Compound, Space group, Theory, Remark, Result
CuK2NbSe4, Fddd, hybrid DFT (HSE06), -, ε∞ 4.83; refractive index 2.20; birefringence 0.350; sub-bandgap reflectance 0.140; electronic polarizability volume 30.4 Å³ per formula unit
CoMgO3, P-1, hybrid DFT (HSE06), -, ε∞ 5.97; refractive index 2.44; birefringence 0.497; sub-bandgap reflectance 0.176; electronic polarizability volume 6.98 Å³ per formula unit
SrLu2O4, Fd-3m, DFT (r2SCAN), -, ε∞ 3.60; ε0 − ε∞ 10.0; refractive index 1.90; birefringence 0.000; sub-bandgap reflectance 0.096; electronic polarizability volume 12.3 Å³ per formula unit
CaMg2SbAs, P3m1, hybrid DFT (HSE06), -, ε∞ 8.40; refractive index 2.90; birefringence 0.066; sub-bandgap reflectance 0.237; electronic polarizability volume 21.7 Å³ per formula unit
CsNbF6 (cesium hexafluoroniobate(V)), R-3, DFT (r2SCAN), -, ε∞ 2.19; ε0 − ε∞ 3.69; refractive index 1.48; birefringence 0.021; sub-bandgap reflectance 0.038; electronic polarizability volume 9.85 Å³ per formula unit
AsLaSrTe, R3m, r2SCAN and r2SCAN+rVV10, -, ε∞ 8.15; ε0 − ε∞ 8.71; refractive index 2.85; birefringence 0.156; sub-bandgap reflectance 0.231; electronic polarizability volume 22.2 Å³ per formula unit
BiInO6Sr2, P21/c, DFT (r2SCAN), -, ε∞ 4.80; ε0 − ε∞ 12.3; refractive index 2.19; birefringence 0.011; sub-bandgap reflectance 0.139; electronic polarizability volume 19.0 Å³ per formula unit
FeNi2O6Ta, R3, hybrid DFT (HSE06), -, ε∞ 5.01; refractive index 2.24; birefringence 0.059; sub-bandgap reflectance 0.146; electronic polarizability volume 14.3 Å³ per formula unit
PdAs2O6 (palladium(II) metaarsenate), P-31m, PBEsol+U, -, ε∞ 5.82; ε0 − ε∞ 5.74; refractive index 2.41; birefringence 0.033; sub-bandgap reflectance 0.171; electronic polarizability volume 14.0 Å³ per formula unit
La4MgO12Ti3, P-1, r2SCAN+U and HSE06, -, ε∞ 4.94; ε0 − ε∞ 23.4; refractive index 2.22; birefringence 0.064; sub-bandgap reflectance 0.144; electronic polarizability volume 33.7 Å³ per formula unit
Ge3Mg2O8, C2/m, hybrid DFT (HSE06), -, ε∞ 3.19; refractive index 1.79; birefringence 0.139; sub-bandgap reflectance 0.080; electronic polarizability volume 13.5 Å³ per formula unit
TlBiS2 (thallium bismuth disulfide), R-3m, r2SCAN and r2SCAN+rVV10, -, ε∞ 13.0; ε0 − ε∞ 72.1; refractive index 3.61; birefringence 0.083; sub-bandgap reflectance 0.320; electronic polarizability volume 20.4 Å³ per formula unit
ZnCoGeO4, P4122, hybrid DFT (HSE06), -, ε∞ 3.82; refractive index 1.95; birefringence 0.002; sub-bandgap reflectance 0.104; electronic polarizability volume 8.40 Å³ per formula unit
CaTa2O6 (calcium metatantalate), P-31m, DFT (r2SCAN), has imaginary modes, ε∞ 3.97; refractive index 1.99; birefringence 0.332; sub-bandgap reflectance 0.110; electronic polarizability volume 14.2 Å³ per formula unit; maximum polar LO phonon wavenumber 726 cm⁻¹
NaGaBr4 (sodium tetrabromogallate), Pnma, hybrid DFT (HSE06), -, ε∞ 2.94; refractive index 1.72; birefringence 0.016; sub-bandgap reflectance 0.069; electronic polarizability volume 17.4 Å³ per formula unit
L-antimony(III) oxide fluoride, -, r2SCAN and r2SCAN+rVV10, -, ε∞ 3.86; ε0 − ε∞ 15.4; refractive index 1.96; birefringence 0.321; sub-bandgap reflectance 0.106; electronic polarizability volume 5.63 Å³ per formula unit
BeCN2, I-4m2, hybrid DFT (HSE06), -, ε∞ 3.45; refractive index 1.86; birefringence 0.643; sub-bandgap reflectance 0.090; electronic polarizability volume 4.06 Å³ per formula unit
Na2LiAlP2, Cmce, DFT (r2SCAN), -, ε∞ 6.07; ε0 − ε∞ 5.84; refractive index 2.46; birefringence 0.251; sub-bandgap reflectance 0.178; electronic polarizability volume 16.9 Å³ per formula unit
Ba3Si2As4, C2/c, r2SCAN and r2SCAN+rVV10, -, ε∞ 8.65; ε0 − ε∞ 9.41; refractive index 2.94; birefringence 0.149; sub-bandgap reflectance 0.243; electronic polarizability volume 46.6 Å³ per formula unit
Ca4MnO5, I4/m, r2SCAN+U and HSE06, -, ε∞ 3.56; ε0 − ε∞ 34.0; refractive index 1.89; birefringence 0.011; sub-bandgap reflectance 0.094; electronic polarizability volume 14.5 Å³ per formula unit
NiPS3, C2/m, hybrid DFT (HSE06), -, ε∞ 6.41; refractive index 2.53; birefringence 0.655; sub-bandgap reflectance 0.188; electronic polarizability volume 14.2 Å³ per formula unit
C12H6MnN2O4, C2/c, hybrid DFT (HSE06), -, ε∞ 2.78; refractive index 1.67; birefringence 0.351; sub-bandgap reflectance 0.063; electronic polarizability volume 25.8 Å³ per formula unit
CaInAlF6, P312, DFT (r2SCAN), -, ε∞ 2.31; ε0 − ε∞ 11.1; refractive index 1.52; birefringence 0.011; sub-bandgap reflectance 0.043; electronic polarizability volume 11.0 Å³ per formula unit
tetragonal strontium tin oxide, -, hybrid DFT (HSE06), -, ε∞ 3.79; refractive index 1.95; birefringence 0.017; sub-bandgap reflectance 0.103; electronic polarizability volume 7.62 Å³ per formula unit
CaO8P2Si, C2/m, hybrid DFT (HSE06), -, ε∞ 2.70; refractive index 1.64; birefringence 0.014; sub-bandgap reflectance 0.059; electronic polarizability volume 11.4 Å³ per formula unit
MnO6TeZn, P-31c, hybrid DFT (HSE06), -, ε∞ 4.73; refractive index 2.18; birefringence 0.355; sub-bandgap reflectance 0.137; electronic polarizability volume 12.8 Å³ per formula unit
Ca6Te5, C2/m, hybrid DFT (HSE06), -, ε∞ 7.88; refractive index 2.81; birefringence 0.039; sub-bandgap reflectance 0.225; electronic polarizability volume 61.7 Å³ per formula unit
langasite-type Ge2La3O14SbZn3, -, DFT (r2SCAN), has imaginary modes, ε∞ 3.73; refractive index 1.93; birefringence 0.012; sub-bandgap reflectance 0.101; electronic polarizability volume 35.8 Å³ per formula unit; maximum polar LO phonon wavenumber 794 cm⁻¹
Li5Pt2H9, I4/mcm, hybrid DFT (HSE06), -, ε∞ 4.86; refractive index 2.20; birefringence 0.157; sub-bandgap reflectance 0.141; electronic polarizability volume 19.6 Å³ per formula unit
ludwigite-type BFeNi2O5, -, hybrid DFT (HSE06), -, ε∞ 4.40; refractive index 2.10; birefringence 0.088; sub-bandgap reflectance 0.125; electronic polarizability volume 10.8 Å³ per formula unit
Cd3MgTe4, I-42m, hybrid DFT (HSE06), -, ε∞ 6.41; refractive index 2.53; birefringence 0.002; sub-bandgap reflectance 0.188; electronic polarizability volume 42.1 Å³ per formula unit
Ag2TeO3 (silver(I) tellurite), P21/c, hybrid DFT (HSE06), -, ε∞ 4.73; refractive index 2.17; birefringence 0.075; sub-bandgap reflectance 0.137; electronic polarizability volume 12.1 Å³ per formula unit